With RPBE on r²SCAN+rVV10 geometries, we obtain for a shorted metal-ferroelectric-metal structure of Pca2_1 Hf0.5Zr0.5O2(001) with Ti-terminated TiN(111) as top and bottom electrodes (8 cation planes thick, ordered alloy, rock-salt TiN strained to fit the film, abrupt single-domain model, polarization counted from cubic fluorite, with Nb in place of all the outermost cations and 1/2 O added for each outermost cation at its top interface, polarized away from the top interface) (remark: the same calculation in HSE06 missed its lab check; the film became distorted at an interface) an electron barrier (interface that the polarization points away from) of 1.48 eV, an electron barrier (interface that the polarization points toward) of 0.28 eV, a hole barrier (interface that the polarization points away from) of 2.64 eV and a hole barrier (interface that the polarization points toward) of 3.84 eV.